First-principles data

Hf1 Nb1 Te6 Zr1 in P3m1, No. 156 (-1.6% biaxial strain in the (0001) plane) was studied in r2SCAN+rVV10, where its electronic density of states near the Fermi level (within about 0.2 eV) equals 0.431 states/eV per atom, its energy difference ΔE with respect to the unstrained lattice equals 4.655 meV atom⁻¹ and its mean in-plane normal stress in the tension-positive convention equals -1.510 GPa.

Within r2SCAN+SOC, Cd3 Mg2 Se3 Te2 in R3m, No. 160 is found to have a CBM effective mass of 0.13 mₑ.